DFT results

[DFT (PBE)] CaHCl (P63/mmc): density = 2.427 g/cm3, nearest-neighbor distance averaged over all atoms = 2.487 angstrom, unit-cell parameter a = 3.847 angstrom, c-axis lattice parameter = 8.171 angstrom, average of the 12 shortest interatomic distances from the Cl site = 3.018 angstrom [lab value: CaHCl (PbClF type, P4/nmm): density 2.45 g/cm³ (298 K)]
[DFT (PBEsol)] ZnGeAs2 (R3m): density = 5.285 g/cm3, nearest-neighbor distance averaged over all atoms = 2.417 angstrom, unit-cell parameter a = 4.015 angstrom, c-axis lattice parameter = 19.44 angstrom, minimum nearest-neighbour distance for Zn = 2.381 angstrom [lab value: ZnGeAs2 (chalcopyrite, I-42d): density 5.32 g/cm³]
[DFT (PBEsol)] marcasite FeTe2 (Pnnm): density = 8.453 g/cm3, nearest-neighbor distance averaged over all atoms = 2.515 angstrom, unit-cell parameter a = 5.173 angstrom, b = 6.161 angstrom, c-axis lattice parameter = 3.835 angstrom, average of the 4 shortest interatomic distances from the Te site = 2.623 angstrom [lab value: density 8.094 g/cm³ (300 K), a = 5.26 Å (ε, oP6, on the paper's own axes)]
[DFT (PBEsol)] Ag6ScAl5O12 (P-31m): density = 6.210 g/cm3, nearest-neighbor distance averaged over all atoms = 1.969 angstrom, unit-cell parameter a = 5.080 angstrom, c-axis lattice parameter = 12.20 angstrom, average of the 6 shortest interatomic distances from the Sc site = 2.080 angstrom
[rev-vdW-DF2] B2NP (P-6m2): density = 2.251 g/cm3, nearest-neighbor distance averaged over all atoms = 1.686 angstrom, unit-cell parameter a = 2.919 angstrom, c-axis lattice parameter = 6.655 angstrom, average of the 3 shortest interatomic distances from the B site = 1.686 angstrom
[DFT (PBE)] IrCoSi2 (Pmc21): density = 9.888 g/cm3, nearest-neighbor distance averaged over all atoms = 2.309 angstrom, unit-cell parameter a = 3.025 angstrom, b = 6.215 angstrom, c-axis lattice parameter = 5.490 angstrom, average of the 10 shortest interatomic distances from the Co site = 2.539 angstrom
[DFT (PBEsol)] rock-salt AgF (Fm-3m): density = 7.255 g/cm3, nearest-neighbor distance averaged over all atoms = 2.440 angstrom, unit-cell parameter a = 4.879 angstrom, average of the 6 shortest interatomic distances from the F site = 2.440 angstrom [lab value: density 7.076 g/cm³ (rock salt (B1)), a = 4.93 Å (NaCl type)]
[DFT (PBEsol)] BiAs (R3m): density = 8.696 g/cm3, nearest-neighbor distance averaged over all atoms = 2.828 angstrom, unit-cell parameter a = 4.180 angstrom, c-axis lattice parameter = 10.75 angstrom, average of the 6 shortest interatomic distances from the As site = 3.016 angstrom
[DFT (PBEsol)] C15 ZrV2 (Fd-3m), ε_biax = +1% in the (110) plane: density = 6.700 g/cm3, nearest-neighbor distance averaged over all atoms = 2.691 angstrom, minimum distance from V to its nearest neighbors = 2.522 angstrom, longest center-to-vertex distance in the V coordination polyhedron = 2.590 angstrom, strain perpendicular to the (110) plane = -1.660 % [lab value: unstrained ZrV2 (Fd-3m): density 6.4 g/cm³]
[DFT (PBE)] PbMn5SeTe5 (P3m1): density = 5.010 g/cm3, nearest-neighbor distance averaged over all atoms = 2.733 angstrom, unit-cell parameter a = 4.466 angstrom, c-axis lattice parameter = 23.01 angstrom, average of the 4 shortest interatomic distances from the Mn site = 2.722 angstrom
[DFT (PBEsol)] KCuCrN2 (P-4m2): density = 4.083 g/cm3, nearest-neighbor distance averaged over all atoms = 2.126 angstrom, unit-cell parameter a = 3.494 angstrom, c-axis lattice parameter = 6.085 angstrom, average of the 4 shortest interatomic distances from the Cr site = 1.966 angstrom
[DFT (PBEsol)] B4NPAs2 (P-42m): density = 4.518 g/cm3, nearest-neighbor distance averaged over all atoms = 1.817 angstrom, unit-cell parameter a = 4.429 angstrom, c-axis lattice parameter = 4.460 angstrom, mean first-shell distance at the B site = 1.704 angstrom
[DFT (PBE)] Sr2Ni5Cd5 (P-6m2): density = 7.124 g/cm3, nearest-neighbor distance averaged over all atoms = 2.689 angstrom, unit-cell parameter a = 5.713 angstrom, c-axis lattice parameter = 8.500 angstrom, mean first-shell distance at the Ni site = 2.665 angstrom
[PBE+D3(BJ)] CuAlCl4 (Cmmm): density = 3.142 g/cm3, nearest-neighbor distance averaged over all atoms = 2.341 angstrom, unit-cell parameter a = 7.836 angstrom, b = 8.948 angstrom, c-axis lattice parameter = 3.502 angstrom, mean first-shell distance at the Cl site = 2.351 angstrom
[DFT (r2SCAN)] SiGe5P8 (Pm): density = 3.330 g/cm3, nearest-neighbor distance averaged over all atoms = 2.298 angstrom, unit-cell parameter a = 9.850 angstrom, b = 3.750 angstrom, c-axis lattice parameter = 9.893 angstrom, lattice angle β of the conventional cell = 119.3 degrees
[DFT (PBEsol)] LaLuO3 (P63/mmc): density = 7.590 g/cm3, nearest-neighbor distance averaged over all atoms = 2.214 angstrom, unit-cell parameter a = 3.787 angstrom, c-axis lattice parameter = 12.75 angstrom, average of the 6 shortest interatomic distances from the La site = 2.418 angstrom
[DFT (PBE)] GeSiO4 (P-3m1): density = 2.376 g/cm3
[DFT (r2SCAN)] HfZrMoN3 (P3m1): density = 10.04 g/cm3, nearest-neighbor distance averaged over all atoms = 2.208 angstrom, unit-cell parameter a = 3.197 angstrom, c-axis lattice parameter = 7.614 angstrom, average of the 6 shortest interatomic distances from the Mo site = 2.226 angstrom
[DFT (PBEsol)] YScAlN3 (Cmmm): density = 4.836 g/cm3, nearest-neighbor distance averaged over all atoms = 2.101 angstrom, unit-cell parameter a = 4.572 angstrom, b = 13.34 angstrom, c-axis lattice parameter = 4.567 angstrom, average of the 6 shortest interatomic distances from the Al site = 2.211 angstrom
[DFT (PBEsol)] Sn2Pb4Se3Te3 (Cm): density = 7.730 g/cm3, nearest-neighbor distance averaged over all atoms = 3.009 angstrom, unit-cell parameter a = 7.592 angstrom, b = 13.26 angstrom, c-axis lattice parameter = 7.633 angstrom, lattice angle β of the conventional cell = 109.5 degrees
[DFT (PBE)] TiWNbCo9 (P4mm): density = 10.16 g/cm3, nearest-neighbor distance averaged over all atoms = 2.522 angstrom, unit-cell parameter a = 3.600 angstrom, c-axis lattice parameter = 10.78 angstrom, average of the 12 shortest interatomic distances from the W site = 2.529 angstrom
[DFT (PBE)] Cu3Au2Ag3Sn4 (P2/m): density = 9.833 g/cm3, nearest-neighbor distance averaged over all atoms = 2.712 angstrom, unit-cell parameter a = 7.072 angstrom, b = 4.012 angstrom, c-axis lattice parameter = 8.724 angstrom, lattice angle β of the conventional cell = 109.3 degrees
[rev-vdW-DF2] TaSi4C3Ge2 (P3m1): density = 5.641 g/cm3, nearest-neighbor distance averaged over all atoms = 2.099 angstrom, unit-cell parameter a = 3.037 angstrom, c-axis lattice parameter = 17.49 angstrom, mean first-shell distance at the Ta site = 2.115 angstrom
[DFT (PBEsol)] MnFe3Pt2Pd2 (Pmmm): density = 12.67 g/cm3, nearest-neighbor distance averaged over all atoms = 2.614 angstrom, unit-cell parameter a = 3.656 angstrom, b = 3.872 angstrom, c-axis lattice parameter = 7.642 angstrom, average of the 12 shortest interatomic distances from the Pd site = 2.706 angstrom